Simulation summary

formula	case	theory	result
gaseous Ru(acac)3	from the crystal with space group P21/c, 4 formula units per primitive cell, an ordered model of a disordered crystal	rev-vdW-DF2	dipole moment 0.63 D; lowest harmonic wavenumber 27 cm-1; mean Ru-O bond length 2.002 Å
polar orthorhombic (Pca21) HfO2 with Y on 12.5% of the cation sites and compensating vacancies on 3.12% of the O sites, with the dopants filling adjacent cation planes in turn, normal to the polar phase's a axis	stress-free, Hf28Y4O62 cell, uniform polarization reversal with oxygen crossing the cation planes, through Pbcm	r2SCAN+rVV10	mean travel of the anions relative to the cations 0.738 Å; effective charge of an anion over its travel -2.01 e